Simulation summary

compound & case & functional & remark & result \\
\hline
rutile TiO$_2$–GeO$_2$ with (110) superlattice ordering & 3 and 1 cation planes in turn, stress-free & DFT-LDA & not checked against measurements & formation energy from 0.75 rutile TiO$_2$ and 0.25 rutile GeO$_2$ 18.5 meV per formula unit \\
gas-phase dissociative electron attachment e⁻ + Mo(NtBu)2Me → Mo(NtBu)2 + CH3⁻ & - & PBE0-D3(BJ)//ωB97X-D3(BJ) & not checked against measurements; a ground state's spin is unsure & thermochemical threshold at 0 K 2.98 eV \\
O vacancy near the interface of SiO$_2$ on Si$_{0.75}$Ge$_{0.25}$(001) strained to Si & 0.9 Å into the Si0.75Ge0.25 from interface 1, total charge 0, reaction: Si-Si + HF → Si-F + H-Si & r²SCAN + transition-state theory with a kT/h prefactor & one path at one site in one model; not checked against measurements & base-10 logarithm of the reverse rate constant (s⁻¹) including zero-point energy at 125 °C -17.4; base-10 logarithm of the reverse rate constant (s⁻¹) including zero-point energy at 400 °C -4.8 \\
slab model of the monoclinic Hf$_{0.5}$Zr$_{0.5}$O$_2$ (001) surface (P21/c, free-standing, 3 cation layers) & Hf and Zr in alternate planes, bare & r²SCAN+rVV10 & not checked against measurements; it may have no barrier to the lower form; only metastable & average metal–oxygen bond distance for O bonded to 2 cations on the side with the higher vacuum level 2.03 Å; mean Bader charge on O atoms coordinated to 2 cations on the higher-vacuum-level face -1.27 e; average metal–oxygen bond distance for O bonded to 3 cations on the side with the higher vacuum level 2.05 Å; mean Bader charge on O atoms coordinated to 3 cations on the higher-vacuum-level face -1.28 e; average metal–oxygen bond distance for O bonded to 4 cations on the side with the higher vacuum level 2.25 Å; mean Bader charge on O atoms coordinated to 4 cations on the higher-vacuum-level face -1.37 e \\